First-principles data

PBEsol predicts that Si: the Si(001) surface with 1 C, 2 Si and 2 H added, structure 22f138 has an energy relative to the initial configuration of -0.41 eV.